{"formula": "H2S adsorbed on the hydroxylated bixbyite In2O3 (111) surface (3.4 bridging OH nm⁻²)", "case": "molecular adsorption, coverage 0.56 nm⁻²", "xc": "RPA+rSE@PBEsol//r2SCAN+rVV10", "remark": "not checked against measurements; at best metastable, as a reacted form is lower in r2SCAN+rVV10", "electronic adsorption energy ΔE_ads, exothermic negative [eV]": -0.54}
{"formula": "a shorted capacitor of polar (Pca21) ZrO2 (001) between LaO-ended LaNiO3(001) electrodes", "case": "8 cation planes thick, cubic perovskite LaNiO3 strained to fit the film, abrupt single-domain model, polarization counted from cubic fluorite", "xc": "r2SCAN+rVV10", "remark": "not checked against measurements; the electrode is strained by up to 5.7%; an electrode reconstructed", "electric field in the film perpendicular to the interfaces (positive in the polarisation direction) [MV/cm]": -1.8}